Calculated properties

CCSD(T)//ωB97X-D3(BJ) predicts that the gas-phase EI fragmentation pathway TeHF + e⁻ → TeF + H⁺ + 2e⁻ (remark: not checked against measurements) has a 0 K thermochemical threshold energy of 16.23 eV.
B2GP-PLYP-D3(BJ)//ωB97X-D3(BJ) predicts that the gas-phase dissociative electron attachment e⁻ + AlH(NH2)2 → Al(NH2)2⁻ + H (remark: not checked against measurements) has a 0 K thermochemical threshold energy of 2.69 eV.
B2GP-PLYP-D3(BJ)//ωB97X-D3(BJ) gives the gas-phase dissociative electron attachment e⁻ + AlCl2(dmp) → AlCl(dmp) + Cl⁻ (dmp: 3-dimethylaminopropyl) (remark: not checked against measurements) a 0 K thermochemical threshold energy of 1.90 eV.
PBE0-D3(BJ)//ωB97X-D3(BJ) gives the gas-phase dissociative electron attachment e⁻ + ZnEt2(NMe3) → ZnEt(NMe3)⁻ (as loosely held pieces) + C2H5 (remark: not checked against measurements) a 0 K thermochemical threshold energy of 2.21 eV.
ωB97M-V//ωB97X-D3(BJ) gives the gas-phase dissociative electron attachment e⁻ + Hf(NH2)(NMe2)2 → Hf(NMe2)2⁻ + NH2 (remark: not checked against measurements) a 0 K thermochemical threshold energy of 4.30 eV.
B2GP-PLYP-D3(BJ)//ωB97X-D3(BJ) predicts that the gas-phase dissociative electron attachment e⁻ + Ni(CO)3(NCMe) → Ni(CO)2(NCMe)⁻ + CO (NCMe: acetonitrile) (remark: not checked against measurements) has a 0 K thermochemical threshold energy of 1.24 eV.
r2SCAN-D4//ωB97X-D3(BJ) predicts that the gas-phase dissociative electron attachment e⁻ + Si(OH)(OEt) → Si(OH)⁻ + OEt (remark: not checked against measurements; a structure keeps a stray imaginary mode) has a 0 K thermochemical threshold energy of 3.96 eV.
PBE0-D3(BJ)//ωB97X-D3(BJ) gives the gas-phase electron-impact dissociative ionization e + GaF2 → GaF⁺ + F + 2e (remark: not checked against measurements) a 0 K thermochemical threshold energy of 13.37 eV.
ωB97M-V//ωB97X-D3(BJ) predicts that the gas-phase EI fragmentation pathway ReO2Br + e⁻ → ReO2 + Br⁺ + 2e⁻ (remark: not checked against measurements) has a 0 K thermochemical threshold energy of 15.78 eV.
B2GP-PLYP-D3(BJ)//ωB97X-D3(BJ) gives the gas-phase ion-pair formation e⁻ + InH(OEt) → InH⁻ + OEt⁺ (rearranged) + e⁻ (remark: not checked against measurements) a 0 K thermochemical threshold energy of 7.89 eV.
CCSD(T)//ωB97X-D3(BJ) gives the gas-phase EI fragmentation pathway AsOF3 + e⁻ → AsF3 + O⁺ + 2e⁻ (remark: not checked against measurements) a 0 K thermochemical threshold energy of 16.47 eV.
r2SCAN-D4//ωB97X-D3(BJ) predicts that the gas-phase dissociative electron attachment e⁻ + SiMe2(NEt2) → SiMe2⁻ + NEt2 (remark: not checked against measurements) has a 0 K thermochemical threshold energy of 2.27 eV.
r2SCAN-D4//ωB97X-D3(BJ) gives the gas-phase dissociative electron attachment e⁻ + GeMe3(SiMe3) → GeMe3⁻ + SiMe3 (remark: not checked against measurements) a 0 K thermochemical threshold energy of 1.89 eV.
PBE0-D3(BJ)//ωB97X-D3(BJ) predicts that the gas-phase dissociative electron attachment e⁻ + InCl2(NH3) → InCl(NH3) + Cl⁻ (remark: not checked against measurements) has a 0 K thermochemical threshold energy of -1.17 eV.
B2GP-PLYP-D3(BJ)//ωB97X-D3(BJ) predicts that the ClOF + O⁻ channel of DEA to gaseous ClO2F (remark: not checked against measurements) has a 0 K thermochemical threshold energy of 1.58 eV.
ωB97M-V//ωB97X-D3(BJ) gives the gas-phase EI fragmentation pathway CF2 + e⁻ → CF + F⁺ + 2e⁻ a 0 K thermochemical threshold energy of 22.80 eV.
r2SCAN-D4//ωB97X-D3(BJ) gives the gas-phase dissociative electron attachment e⁻ + ReOF2 → ReF2⁻ + O (remark: not checked against measurements) a 0 K thermochemical threshold energy of 5.45 eV.
B2GP-PLYP-D3(BJ)//ωB97X-D3(BJ) predicts that dissociative electron capture by SnH3(NH2) in the gas phase giving SnH3 + NH2⁻ (remark: not checked against measurements) has a 0 K thermochemical threshold energy of 2.46 eV.
PBE0-D3(BJ)//ωB97X-D3(BJ) predicts that the gas-phase ion-pair formation e⁻ + POBr2 → PBr2⁺ + O⁻ + e⁻ (remark: not checked against measurements) has a 0 K thermochemical threshold energy of 11.90 eV.
B2GP-PLYP-D3(BJ)//ωB97X-D3(BJ) gives the gas-phase dissociative electron attachment e⁻ + MgH2 → MgH⁻ + H (remark: not checked against measurements) a 0 K thermochemical threshold energy of 2.16 eV.
r2SCAN-D4//ωB97X-D3(BJ) gives the HSCH + H⁻ channel of DEA to gaseous CH2SH (parent molecule: sulfanylmethyl radical) (remark: not checked against measurements) a 0 K thermochemical threshold energy of 3.24 eV.
PBE0-D3(BJ)//ωB97X-D3(BJ) gives the H⁺ + C2F2 + 2e⁻ channel in electron ionization of gaseous CHF=CF (parent molecule: 1,2-difluorovinyl radical) (remark: not checked against measurements) a 0 K thermochemical threshold energy of 16.43 eV.
PBE0-D3(BJ)//ωB97X-D3(BJ) predicts that the H⁻ + Rh(CO)4⁺ ion-pair channel of gas-phase RhH(CO)4 under electron impact (remark: not checked against measurements) has a 0 K thermochemical threshold energy of 8.85 eV.
r2SCAN-D4//ωB97X-D3(BJ) predicts that the gas-phase dissociative electron attachment e⁻ + CF3CH2CHF2 → CHF2CH2CF2 + F⁻ (parent molecule: 1,1,1,3,3-pentafluoropropane) (remark: not checked against measurements) has a 0 K thermochemical threshold energy of 1.95 eV.